Calculated properties

ZrMo2 Laves phase / rev-vdW-DF2 / electronic density of states near the Fermi level (within about 0.4 eV) 0.652 states/eV per atom
rhombohedral Ca3Y3AgS8 in R-3m, No. 166, V_Y^{0} center, 30-atom supercell / HSE06 / mean radial displacement of the defect's first coordination shell (positive outward) 0.079 angstrom / displacement d_max of the most displaced host atom 0.391 angstrom
Sr2SbBr in I41/amd / GW (G0W0 from r2SCAN) / calculated smallest direct gap 2.133 eV
monoclinic ordered Hf1.5Zr1.5PAs in Cm, No. 8 / r²SCAN / average distance from Hf to its 4 nearest neighbors 2.639 angstrom / average distance from Zr to its 4 nearest neighbors 2.671 angstrom
monoclinic ZrSnS4 in C2/m, No. 12, 2D sheet, 2-layer stack / r2SCAN+rVV10 / m_e* 0.72 m_e
tetragonal RhNi3Pd2 in P4/mmm, No. 123 / r²SCAN / total magnetic moment per atom 0.7 μ_B/atom
Al3InN4 in Amm2 / r2SCAN+D3(BJ) / mean atomic volume 12 Å3/atom
(100) orthorhombic NbWMo2 surface in Immm, No. 71, 11.1 Å slab / PBEsol / specific surface energy 3.8 J m⁻²
Pt3Ge2 in Cmcm, Re substituting for Pt (10-fold site), 8.33% Re / LDA / electronic density of states near the Fermi level (within about 0.4 eV) 0.437 states/eV per atom
lithium niobate-type ZnGeO3, Al_Zn center, 1/8 substitution / LDA / calculated widest DOS gap near the Fermi level E_F 1.444 eV / calculated HOMO-LUMO gap 0.000 eV
L10 AuCu in P4/mmm, Be substituting for Cu, 1 in 16 / PET-OMat-S (machine-learned potential) / substitution energy 0.0 eV
tetragonal TaPt12Al3 in P4/mmm, No. 123, Ta_Al^{0} center (site 1 of 2), 32-atom supercell, elemental reference states / PET-OMat-S (machine-learned potential) / formation energy E_f -0.2 eV
(010) orthorhombic ordered Ga0.5Al0.5As0.5Sb0.5 surface in Pmm2, No. 25, 18.8 Å slab / PBEsol / calculated energy band gap 0.5 eV
IrSn2 in Fm-3m, Li substituting for Sn, 1 in 16 / rev-vdW-DF2 (remark: doubtful: it includes the strain energy of another functional's geometry) / substitution energy 0.0 eV
Na2LiWO3F3 in R3 / PBEsol / m_e* 2.96 m_e
monoclinic ordered WAl0.5In0.5O4 in Cm, No. 8 / r²SCAN / E_form -2.4 eV atom⁻¹
trigonal CoAg3Cu2 in P3m1, No. 156 / PET-OMat-S (machine-learned potential) / softest optical mode frequency at q = 0 (negative if unstable) 40.45 cm⁻¹
Y2NiZn in P4/mmm, (110) surface, 12.1 Å film / HISS (remark: doubtful: it includes the strain energy of another functional's geometry) / specific surface energy 1.2 J m⁻²
Mn3Fe4 in I4/mmm, (101) surface, 8.2 Å film / r2SCAN+rVV10 (remark: doubtful: the cells may differ in a second way, such as a distortion that only some of them made, so their differences needn't come from the stated change) / workfunction 3.9 eV
trigonal Pt2Si in P31m, No. 157, Sb_Pt center (11-fold site), 1/18 substitution / PBEsol / substitution energy 2.0 eV
TiPt4S3Se7 in Cm, Sb substituting for Se (site 5 of 7), 14.3% Sb / MS-B86bl / electronic density of states near the Fermi level (within about 0.4 eV) 0.217 states/eV per atom
BaLa3 in P4/mmm, (110) surface, 13.1 Å film / LDA / electronic density of states near the Fermi level (within about 0.2 eV) 1.821 states/eV per atom
triclinic PdSi7O16 in P1, No. 1, large pair separation / r2SCAN+D3(BJ)-ATM (remark: doubtful: it includes the strain energy of another functional's geometry) / defect–defect interaction energy (negative if attractive) -0.299 eV
monoclinic In5Ga2P3As4 in Cm, No. 8, V_In^{0} center (site 3 of 5), 42-atom supercell, elemental reference states / TM (remark: doubtful: it includes the strain energy of another functional's geometry) / formation energy E_f 3.6 eV